Computed values

- barium bromide (space group P-3m1): the Bethe-Salpeter equation (on r2SCAN's bands) lowest singlet exciton binding energy from the Bethe–Salpeter equation 0.702 eV, E(S1) − E(T1) 164.6 meV